isotropic Eliashberg theory in PBEsol predicts that monoclinic Zr4Nb4Ni (C2/m, monoclinic) has a superconducting T_c within the isotropic approximation to Eliashberg theory of 12.0 K.